Computed values

| Crystal | Space group | Case | Functional | Remark | Result |
|---|---|---|---|---|---|
| NiCuAl2 | Fm-3m | Zn substituting for Cu, 1 in 8 | DFT-r2SCAN | - | electronic density of states near the Fermi level (within about 0.4 eV) 0.218 states/eV per atom |
| CoAl11 | P-3m1, no. 164 | neutral boron interstitial defect, 48-atom supercell | MS0 | doubtful: the cells may be in different spin or electronic states, so their differences needn't come from the stated change | electronic density of states near the Fermi level (within about 0.4 eV) 0.407 states/eV per atom; spin polarization P close to the Fermi level -9.21 %; highest spin moment of any atom 1.298 μ_B |
| TaSn3SSe7 | P3m1, no. 156 | niobium atom occupying a tantalum lattice site, 1 of 4 replaced | rVV10 | - | electronic density of states near the Fermi level (within about 0.4 eV) 0.258 states/eV per atom |
| Sc6Ru5Ag | Immm | - | WC | - | electronic density of states near the Fermi level (within about 0.4 eV) 0.644 states/eV per atom |
| Ti4Co3Ni | Amm2, no. 38 | - | DFT-r2SCAN | - | electronic density of states near the Fermi level (within about 0.4 eV) 0.786 states/eV per atom |
| V3SiC | Pnma, no. 62 | neutral carbon vacancy, 40-atom supercell | MS-B86bl | - | electronic density of states near the Fermi level (within about 0.4 eV) 0.612 states/eV per atom |
| LaRhGa | P63/mmc, no. 194 | neutral rhodium vacancy, 24-atom supercell | DFT-r2SCAN | - | electronic density of states near the Fermi level (within about 0.4 eV) 0.774 states/eV per atom |
| Cd4PdPtCu6 | R-3m, no. 166 | - | DFT-PBEsol | - | electronic density of states near the Fermi level (within about 0.4 eV) 0.294 states/eV per atom |
| TiMnCoGa | F-43m | neutral Ga-on-Ti antisite, 32-atom cell | vdW-DF2 | - | electronic density of states near the Fermi level (within about 0.4 eV) 1.077 states/eV per atom; spin polarization P close to the Fermi level -40.64 %; total spin magnetic moment of the cell 7.918 μ_B; highest spin moment of any atom 1.791 μ_B |
| ScPd2AgGa2 | P-3m1, no. 164 | neutral palladium vacancy, 36-atom supercell | rev-vdW-DF2 | - | electronic density of states near the Fermi level (within about 0.4 eV) 0.477 states/eV per atom |
| Ru5CoAl6 | P4/mmm, no. 123 | neutral aluminum vacancy (14-fold site), 24-atom supercell | TM | - | electronic density of states near the Fermi level (within about 0.4 eV) 0.939 states/eV per atom |
| In3Te | R-3m, no. 166 | - | DFT (LDA) | - | electronic density of states near the Fermi level (within about 0.4 eV) 0.426 states/eV per atom |